First-principles data

When K2PdC2 (space group P-3m1) is calculated with r2SCAN + spin-orbit coupling, the intrinsic S at T = 900 K (DOS scattering model) is -727 μV/K. When Ag2MgS4Sn (space group I-4, #82) is calculated with r2SCAN, the elastic stiffness constant C11 is 68.6 GPa, the elastic stiffness constant C12 is 51.4 GPa, the elastic stiffness constant C13 is 51.1 GPa, the elastic stiffness constant C33 is 67.3 GPa, the elastic stiffness constant C44 is 19.8 GPa and the elastic stiffness constant C66 is 23.3 GPa. We ran r2SCAN+U on Al3CrO6 (space group Pc, #7) and found that its E_above_hull is 17 meV atom⁻¹ and its calculated density is 4.31 g/cm³. When rhombohedral AgBiSe2 (space group R-3m, #166) is calculated with HSE06 + spin-orbit coupling, the intrinsic Seebeck coefficient at room temperature is 108 μV/K, the intrinsic Seebeck coefficient at 600 K is 119 μV/K and the intrinsic Seebeck coefficient at 900 K is 125 μV/K. When holes in Zn2InO2(PO4) (space group C2/c) is calculated with HSE06 + spin-orbit coupling, the thermoelectric power at 600 K and a carrier density of 1e+18 cm⁻³ is 789 μV/K, the thermoelectric power at 600 K and a carrier density of 1e+19 cm⁻³ is 591 μV/K, the thermoelectric power at 600 K and a carrier density of 1e+20 cm⁻³ is 394 μV/K and the thermoelectric power at 600 K and a carrier density of 1e+21 cm⁻³ is 201 μV/K. We ran r2SCAN and r2SCAN+rVV10 on H2O6Se2Sr (space group P-1, #2) and found that its high-frequency dielectric constant is 2.95, its ionic part of the relative permittivity is 3.84, its refraction index is 1.72, its refractive index anisotropy (Δn) is 0.128, its normal-incidence reflectivity from ε∞ is 0.070 and its electronic polarizability volume is 13.9 Å³ per formula unit. When conduction-band electrons in AgNO2 (space group Imm2, #44) is calculated with r2SCAN + spin-orbit coupling (remark: The undoped crystal's own electrons and holes change the coefficient by 10 μV/K or more up to 10¹⁸ per cm³ at 900 K, and the second set's often at heavier doping and lower temperature too. Those values hang on the gap, and on giving electrons and holes the same relaxation time. r2SCAN usually makes a gap too narrow. HSE06 gives these bands a gap of 2.65 eV), the thermoelectric power at room temperature and a carrier density of 1e+18 cm⁻³ is -662 μV/K, the thermoelectric power at room temperature and a carrier density of 1e+19 cm⁻³ is -464 μV/K, the thermoelectric power at room temperature and a carrier density of 1e+20 cm⁻³ is -271 μV/K and the thermoelectric power at room temperature and a carrier density of 1e+21 cm⁻³ is -102 μV/K. When AlCa2NbO6 (space group P2_1/c, #14) is calculated with r2SCAN, the per-axis rms displacement of Ca atoms from equilibrium at 298 K is 0.081 Å, the per-axis rms displacement of Al atoms from equilibrium at 298 K is 0.058 Å, the per-axis rms displacement of Nb atoms from equilibrium at 298 K is 0.053 Å and the per-axis rms displacement of O atoms from equilibrium at 298 K is 0.075 Å.